crystal  system  functional  remark  estimated outward kinetic energy Ek retained by Hf2F2O3 after ejection by a recoil of 30.67 eV [eV]
fluorinated monoclinic HfO2(001), with 7.6 bridging F per nm²  recoil ejection of Hf from the surface, kick 25° from the outward normal at a random open azimuth to the Hf atom, which has 4 Hf-O and 2 Hf-F bonds to the surface and lies 1.13 Å below the highest atom, 1.06 nm² cell at 0 K  r2SCAN molecular dynamics  not checked against measurements; may be off, as the trajectory didn't conserve energy well  0.48